At the r2SCAN level, tetragonal Co9Ge4B2 (I-42m, tetragonal) shows an intermediate-to-maximum principal plasma frequency ratio of 0.51, a planar-surface αs of 46 %, a daylight transmittance at a film thickness of 10 nm of 25 %, a plasmonic quality factor −ε1/ε2 at 633 nm of 0.01, a reflectivity at 633 nm of 55 % and an absolute reflectance anisotropy between polarizations at 633 nm of 12 points.
At the r2SCAN level, Rh2In5 (C2/m) shows an intermediate-to-maximum principal plasma frequency ratio of 0.79, a planar-surface αs of 41 %, a plasmonic quality factor −ε1/ε2 at 1064 nm of 0.05, a reflectivity at 1064 nm of 63 % and an absolute reflectance anisotropy between polarizations at 1064 nm of 7 points.
At the r2SCAN level, orthorhombic YAgAl2 (Cmcm, orthorhombic) shows an intermediate-to-maximum principal plasma frequency ratio of 0.93, a planar-surface αs of 44 %, a daylight transmittance at a film thickness of 10 nm of 19 %, a plasmonic quality factor −ε1/ε2 at 633 nm of 0.00, a reflectivity at 633 nm of 57 % and an absolute reflectance anisotropy between polarizations at 633 nm of 8 points.
According to r2SCAN, L12 TiIr3 (Pm-3m, cubic) has an intermediate-to-maximum principal plasma frequency ratio of 1, a planar-surface αs of 37 %, a daylight transmittance at a film thickness of 10 nm of 9 %, a plasmonic quality factor −ε1/ε2 at 633 nm of 0.00, a reflectivity at 633 nm of 58 % and an absolute reflectance anisotropy between polarizations at 633 nm of 0 points.
According to r2SCAN, cubic Ni2TaAl (Fm-3m, cubic) has an intermediate-to-maximum principal plasma frequency ratio of 1, a planar-surface αs of 50 %, a daylight transmittance at a film thickness of 200 nm of 0.00 %, a plasmonic quality factor −ε1/ε2 at 555 nm of 0.00, a reflectivity at 555 nm of 48 % and an absolute reflectance anisotropy between polarizations at 555 nm of 0 points.
At the r2SCAN level, bilayer Ruddlesden-Popper Sr3Mo2O7 shows an intermediate-to-maximum principal plasma frequency ratio of 0.19, a planar-surface αs of 59 %, a daylight transmittance at a film thickness of 10 nm of 80 %, a plasmonic quality factor −ε1/ε2 at 633 nm of 0.79, a reflectivity at 633 nm of 57 % and a mean imaginary relative permittivity ε″ due to interband transitions in the 800–2500 nm range of 3.5.
At the r2SCAN level, orthorhombic HfSb (Cmcm, orthorhombic) shows an intermediate-to-maximum principal plasma frequency ratio of 0.97, a planar-surface αs of 50 %, a daylight transmittance at a film thickness of 10 nm of 24 %, a plasmonic quality factor −ε1/ε2 at 633 nm of 0.00, a reflectivity at 633 nm of 49 % and an absolute reflectance anisotropy between polarizations at 633 nm of 6 points.
According to r2SCAN, monoclinic Sc8CoCu2 (C2/m, monoclinic) has an intermediate-to-maximum principal plasma frequency ratio of 0.98, a planar-surface αs of 47 %, a daylight transmittance at a film thickness of 200 nm of 0.00 %, a plasmonic quality factor −ε1/ε2 at 555 nm of 0.00, a reflectivity at 555 nm of 48 % and an absolute reflectance anisotropy between polarizations at 555 nm of 2 points.
At the r2SCAN level, YCu2Ge2 (I4/mmm) shows an intermediate-to-maximum principal plasma frequency ratio of 1, a planar-surface αs of 44 %, a daylight transmittance at a film thickness of 10 nm of 30 %, a plasmonic quality factor −ε1/ε2 at 633 nm of 0.07, a reflectivity at 633 nm of 50 % and an absolute reflectance anisotropy between polarizations at 633 nm of 14 points.
According to r²SCAN+rVV10, B8 BeTe has an intermediate-to-maximum principal plasma frequency ratio of 0.70, a planar-surface αs of 57 %, a daylight transmittance at a film thickness of 10 nm of 15 %, a plasmonic quality factor −ε1/ε2 at 633 nm of 0.00, a reflectivity at 633 nm of 50 % and an absolute reflectance anisotropy between polarizations at 633 nm of 0 points.
According to r2SCAN, rock-salt ErAs has an intermediate-to-maximum principal plasma frequency ratio of 1, a planar-surface αs of 63 %, a daylight transmittance at a film thickness of 10 nm of 40 %, a plasmonic quality factor −ε1/ε2 at 532 nm of 0.00, a reflectivity at 532 nm of 35 % and an absolute reflectance anisotropy between polarizations at 532 nm of 0 points.
At the r2SCAN level, tetragonal Zr5In4Al (P4/mmm, tetragonal) shows an intermediate-to-maximum principal plasma frequency ratio of 1, a planar-surface αs of 47 %, a daylight transmittance at a film thickness of 10 nm of 29 %, a plasmonic quality factor −ε1/ε2 at 633 nm of 0.00, a reflectivity at 633 nm of 48 % and an absolute reflectance anisotropy between polarizations at 633 nm of 1 points.
According to r2SCAN, cubic CsAu3Te3 (Pm-3n, cubic) has an intermediate-to-maximum principal plasma frequency ratio of 1, a planar-surface αs of 65 %, a daylight transmittance at a film thickness of 10 nm of 71 %, a plasmonic quality factor −ε1/ε2 at 633 nm of 0.21, a reflectivity at 633 nm of 40 % and an absolute reflectance anisotropy between polarizations at 633 nm of 0 points.
According to r2SCAN, orthorhombic Sc4BSe3 (Cmmm, orthorhombic) has an intermediate-to-maximum principal plasma frequency ratio of 0.94, a planar-surface αs of 63 %, a daylight transmittance at a film thickness of 10 nm of 50 %, a plasmonic quality factor −ε1/ε2 at 633 nm of 0.00, a reflectivity at 633 nm of 34 % and an absolute reflectance anisotropy between polarizations at 633 nm of 8 points.
At the r2SCAN level, orthorhombic CaNiIn4 (Cmcm, orthorhombic) shows an intermediate-to-maximum principal plasma frequency ratio of 0.82, a planar-surface αs of 32 %, a daylight transmittance at a film thickness of 200 nm of 0.00 %, a plasmonic quality factor −ε1/ε2 at 555 nm of 0.51, a reflectivity at 555 nm of 64 % and an absolute reflectance anisotropy between polarizations at 555 nm of 6 points.
At the r2SCAN level, SrAg4Si2 (Cmmm) shows an intermediate-to-maximum principal plasma frequency ratio of 0.80, a planar-surface αs of 38 %, a daylight transmittance at a film thickness of 10 nm of 40 %, a plasmonic quality factor −ε1/ε2 at 633 nm of 0.41, a reflectivity at 633 nm of 53 % and an absolute reflectance anisotropy between polarizations at 633 nm of 40 points.
According to r2SCAN, full-Heusler Co2MnAl has an intermediate-to-maximum principal plasma frequency ratio of 1, a planar-surface αs of 49 %, a daylight transmittance at a film thickness of 10 nm of 23 %, a plasmonic quality factor −ε1/ε2 at 532 nm of 0.00, a reflectivity at 532 nm of 48 % and an absolute reflectance anisotropy between polarizations at 532 nm of 0 points.